Calculated properties

Pd5Ni4 (C2/m) / DFT-PBEsol / density: 11.01 g/cm³ / mean distance to the nearest neighbour: 2.591 Å / lattice constant a: 8.343 Å / lattice constant b: 3.692 Å / lattice constant c: 7.917 Å / β of the conventional cell: 108.4 °
LuNi2Al5 (Immm) / DFT-PBEsol / density: 5.643 g/cm³ / mean distance to the nearest neighbour: 2.428 Å / lattice constant a: 3.825 Å / lattice constant b: 7.116 Å / lattice constant c: 9.237 Å / mean distance from the Lu site to its 18 nearest neighbours: 3.276 Å
TaAl8 (I4/mmm) / DFT-r2SCAN / density: 4.569 g/cm³ / mean distance to the nearest neighbour: 2.783 Å / lattice constant a: 8.683 Å / lattice constant c: 3.826 Å / mean distance from the Ta site to its 12 nearest neighbours: 2.809 Å
Mn2NiGaN (P4/mmm) / DFT-PBEsol / density: 7.950 g/cm³ / mean distance to the nearest neighbour: 2.021 Å / lattice constant a: 3.714 Å / lattice constant c: 3.821 Å / mean distance from the Ni site to its 2 nearest neighbours: 1.911 Å
In3Al3Sb4As2 (P3m1) / DFT-r2SCAN / density: 4.901 g/cm³ / mean distance to the nearest neighbour: 2.623 Å / lattice constant a: 4.392 Å / lattice constant c: 21.54 Å / mean distance from the Sb site to its 4 nearest neighbours: 2.739 Å
RhCu2 (Cmcm) / DFT-r2SCAN / density: 10.27 g/cm³ / mean distance to the nearest neighbour: 2.564 Å / lattice constant a: 7.836 Å / lattice constant b: 4.435 Å / lattice constant c: 4.281 Å / mean distance from the Rh site to its 12 nearest neighbours: 2.601 Å
WPtS3Se (P3m1) / r²SCAN+rVV10 / density: 7.898 g/cm³ / mean distance to the nearest neighbour: 2.422 Å / lattice constant a: 3.435 Å / lattice constant c: 11.40 Å / mean distance from the W site to its 6 nearest neighbours: 2.499 Å
CdSn2Se3 (Immm) / DFT-r2SCAN / density: 6.251 g/cm³ / mean distance to the nearest neighbour: 2.892 Å / lattice constant a: 4.177 Å / lattice constant b: 5.985 Å / lattice constant c: 12.47 Å / mean distance from the Cd site to its 6 nearest neighbours: 2.897 Å